Calculated properties

MGGAC predicts that tetragonal Al2B2Ni in P4/mbm has an electronic density of states near the Fermi level (within about 0.2 eV) of 0.267 states/eV per atom.

r2SCAN predicts that tetragonal MoPdTaTi in P4mm (+4.5% shear strain between [100] and [001]) has an electronic density of states near the Fermi level (within about 0.2 eV) of 0.729 states/eV per atom, a mean Fermi velocity ⟨v_F⟩ of 3.576 10⁵ m/s, an E_strained − E_unstrained of 5.536 meV per atom and a σ_shear of 2.515 GPa.

r2SCAN gives monoclinic CGe3Si2 in Cm (+2% biaxial strain in the (001) plane) an electronic density of states near the Fermi level (within about 0.2 eV) of 0.056 states/eV per atom, an E_strained − E_unstrained of 9.113 meV per atom and an average in-plane stress (tensile positive) of 4.115 GPa.

r2SCAN gives V3N in P-6m2 (on the lattice of Mn3N) an electronic density of states near the Fermi level (within about 0.2 eV) of 1.051 states/eV per atom and a mean Fermi velocity ⟨v_F⟩ of 2.167 10⁵ m/s.